LAK on r²SCAN geometries predicts that an O atom (bonded to 2 Ga and 1 Zn; 2.69 Å from the defect) at an O vacancy holding two H (charge 0; as two H on metals; the missing O was bonded to 2 Ga and 1 Zn; nearest metals Ga at 1.8 Å, Ga at 2.1 Å, Zn at 2.1 Å, Ga at 3.5 Å and Zn at 3.7 Å) in amorphous Ga-Zn oxide (Ga:Zn = 1:1) (remark: such values missed their lab check; a learned potential made the glass) has a quadrupole coupling C_Q of ¹⁷O of 4.09 MHz.

DFT (r2SCAN) gives an O atom (bonded to 1 In and 2 Ga; 3.15 Å from the defect) at an O vacancy (charge +2; the missing O was bonded to 1 In and 2 Ga; nearest metals Ga at 2.1 Å, In at 2.3 Å, Ga at 3.1 Å, Ga at 3.5 Å and In at 3.6 Å) in amorphous In-Ga-O with In:Ga = 1:5 (remark: such values missed their lab check; a learned potential made the glass; the sign means little, as η is near 1) a quadrupole coupling C_Q of ¹⁷O of -5.54 MHz and a field-gradient asymmetry η of 0.99.